LDA run on polar orthorhombic (Pca21) HfO2 with La on 6.25% of the cation sites and W on 3.12% of the cation sites, stress-free, one quasi-random Hf29La2WO64 cell, single domain, axis 1 the long one and 3 along the polarization as counted from fluorite (remark: not checked against measurements) finished: piezoelectric constant e33 = -1.64 C/m², piezoelectric constant e31 = -1.53 C/m², piezoelectric constant e32 = -1.37 C/m², piezoelectric constant e15 = -0.17 C/m², piezoelectric constant e24 = 0.72 C/m²
r2SCAN run on wurtzite AlN, Si–Hf defect pair (Si_Al–Hf_Al), in the q = 0 charge state finished: Bader charge of N (one atom 1.5 Å from the defect's centre) = -2.21 e, Bader charge of Al (one atom 2.4 Å from the defect's centre) = 2.38 e, Bader charge of N (mean over 2 atoms 2.5 Å from the defect's centre, the lower in value of 2 sorts there) = -2.38 e, Bader charge of N (mean over 2 atoms 2.5 Å from the defect's centre, the higher in value of 2 sorts there) = -2.21 e, Bader charge of Al (one atom 2.7 Å from the defect's centre) = 2.40 e, Bader charge of N (one atom 3.3 Å from the defect's centre) = -2.33 e
rev-vdW-DF2 run on the reaction CH3OH* → CH2OH* + H* on Mo(321) precovered with 6.3 I per nm², 1.11 nm² cell (remark: this method missed its lab check on clean surfaces' barriers; the layer rearranges into a higher form than its reference, and a lower one may exist) finished: activation barrier from the adsorbed reactant = 1.06 eV, reverse activation barrier from the separately adsorbed products = 1.07 eV, energy of the transition state relative to the gas-phase reactant = 0.36 eV, energy of the transition state less that on the clean surface, both relative to the gas = 0.73 eV
PBEsol ΔSCF on HSE06 geometries run on SiO2 on the (110) surface of Si0.75Ge0.25 constrained in plane to the silicon lattice, Si atom (bonded to 1 O at 1.87 Å and 3 Si at 2.34 to 2.38 Å; 2.5 Å from the defect's centre; 0.8 Å into the Si0.75Ge0.25 from the interface) at interstitial H (charge +1; 1.2 Å into the amorphous SiO2 from the interface) in a stack (remark: atoms' shifts narrowly missed their lab check; one small model of the interface; the frozen core made Si's shifts 12% too large in test molecules) finished: core-level Si 2p binding-energy shift (relative to the mean line inside the Si0.75Ge0.25 without the defect) = 1.35 eV, initial-state part of the Si 2p shift (relative to the mean line inside the Si0.75Ge0.25 without the defect) = 1.24 eV, final-state (screening) part of the Si 2p shift (relative to the mean line inside the Si0.75Ge0.25 without the defect) = 0.11 eV
HSE06//r2SCAN+rVV10 run on 4H-SiC(000-1) (top C atoms each bonded to one H) after replacing 6.1 H/nm² with Cl, reaction H(surface) + 1/2 Cl2(g) → Cl(surface) + 1/2 H2(g), lateral cell area of 0.98 nm² (remark: r2SCAN+rVV10 missed its lab check on metals; on the hexagonally stacked one of this polytype's two terraces) finished: mean reaction energy (from zero up to this coverage) = 0.23 eV
PBE0-D3(BJ)//ωB97X-D3(BJ) run on the gas-phase protolysis Al(CH3)(OH)Cl + H2O → Al(OH)2Cl + CH4 finished: reaction enthalpy at 298 K = -117.7 kJ/mol
ωB97M-V/SMD//B3LYP-D4 with no outer waters run on aqueous conversion of [MnI(H2O)5]⁺ (octahedral, sextet) to [MnI(H2O)4]⁺ (trigonal bipyramidal, sextet), water gained or lost referenced to the liquid (remark: not checked against measurements) finished: standard Gibbs energy change at 25 °C = 13.2 kJ/mol
a mean-field microkinetic model on r2SCAN+rVV10//rev-vdW-DF2 (worse than guessing on published processes) run on thermal ALD of RhSi on Si-terminated MnP-type RhSi(011) (axes b < a < c) from Rh(acac)(CO)2, then SiH4, doses: 10 Pa for 2 s then 100 Pa for 10 s, with 5 s purges, acac: acetylacetonate (remark: this model missed its lab check; growth from the precursor alone may be false; the precursor already loosens a ligand as it lands; the model has no sink for the precursor's carbon, so any that stays limits growth; saturation is unsure, as dense layers rebuild the surface; no growth of RhSi; that may be false, as this functional puts deposition too far uphill) finished: net Rh growth per cycle (100 °C) = 0.00 atoms/nm², net Si growth per cycle (100 °C) = 0.00 atoms/nm²
HSE06 ΔSCF on r2SCAN+rVV10 geometries run on hydroxylated monoclinic ZrO2(001), with 7.5 bridging OH per nm², surface Zr atom (bonded to 6 O, and to O of the adsorbate; 1.0 Å below the adsorbate-free surface's top heavy atom) beside the adsorbed product of the step O-H* + AlMe2(OiPr) → O-AlMe(OiPr)* + CH4, coverage 0.93 per nm² (remark: its lab check passed, but had no case like this; the product may have lower forms; less sure for a transition metal in a compound) finished: core-level Zr 3d5/2 binding-energy shift (relative to the substrate's own line) = -0.08 eV
r2SCAN run on H at the Σ27(115)[1-10] STGB in fcc Cu, most stable solute configuration, Γ = 1/1.00 atoms/nm² finished: shortest H-Cu distance from the solute = 1.84 Å, Bader charge of the H solute = -0.29 e, Voronoi volume of the H solute = 6.5 Å³
r2SCAN-D4/SMD//B3LYP-D4 with 12 explicit outer waters run on the aqueous equilibrium [Y(C2H5O7P2)(H2O)6] ⇌ [Y(C2H4O7P2)(H2O)4]⁻ + 2 H2O + H⁺, ligand, in any protonation state: 1-hydroxyethane-1,1-diphosphonate (remark: the same calculation in ωB97M-V/SMD missed its lab check; the method's mean absolute error on like measurements is 2.6 log units) finished: pKa at 25 °C = 6.7
HSE06 on r2SCAN geometries run on amorphous Ga-Zn oxide (Ga:Zn = 2:1), Zn atom (bonded to 4 O; 2.82 Å from the defect) at interstitial H (charge -1; as a hydroxyl; nearest metals Ga at 2.4 Å, Zn at 2.5 Å, Ga at 2.7 Å, Zn at 2.8 Å and Ga at 2.9 Å) (remark: such values missed their lab check; a learned potential made the glass; metals trap two of the electrons; includes a lasting rearrangement of the glass) finished: quadrupole coupling C_Q of ⁶⁷Zn = 33.2 MHz
PBEsol run on amorphous SiO2 with a surface OH density of 4.1 nm⁻², band of the O-C stretch of CH3 bonded to O (mixed with the Si-O stretch of O bonded to Hf and Si; 2 modes per cell) at the reacting site after the step O-H* + O-Hf(OMe)3* → (O)2Hf(OMe)2* + MeOH (earlier: Hf(OMe)4 monomer binds at O-H and loses OMe as MeOH), lateral cell size 1.5 nm² (remark: not checked against measurements; one small patch, and a learned potential made the glass; the product may have lower forms) finished: infrared intensity (per cell, field normal to the surface) = 420 km/mol
DD-PBE0 on HSE06 geometries run on MgO (No. 225), vacancy–N defect pair (V_O–N_O), charge 0, spin 1/2, about C2v symmetry, nucleus: O with 6 Mg at 2.09 to 2.14 Å, 2.09 Å from the atom with the most spin finished: isotropic ¹⁷O hyperfine coupling a = -17.4 MHz, axial ¹⁷O hyperfine coupling b (A∥ = a + 2b) = -3.26 MHz, quadrupole coupling eQVzz/h of ¹⁷O = -0.50 MHz, net spin on the atom (in its Voronoi cell) = 0.021 electrons
HSE06 run on N on O's site near the interface of amorphous Al2O3 on amorphous InGaZn4O7, 2.2 Å into the amorphous InGaZn4O7 from interface 1 (remark: one site in one model; the glass itself may hold the carrier; this method missed its lab check) finished: transition level above valence band of amorphous InGaZn4O7 (0/-1) = 1.76 eV
r2SCAN ΔSCF on r2SCAN+rVV10 geometries run on amorphous InGaZnO4 with 6.9 OH per nm², N atom (bonded to 2 C and In, and to Ga of the surface; one of 2 alike) of intact adsorbed In(NMe2)3, coverage 0.86 per nm² (remark: not checked against measurements; one small patch, and a learned potential made the glass; the surface is metastable, as it has a lower form) finished: core-level N 1s binding-energy shift (relative to N bonded to 2 C and In in gaseous In(NMe2)3) = 0.67 eV, initial-state part of the N 1s shift (relative to N bonded to 2 C and In in gaseous In(NMe2)3) = 1.62 eV, final-state (screening) part of the N 1s shift (relative to N bonded to 2 C and In in gaseous In(NMe2)3) = -0.95 eV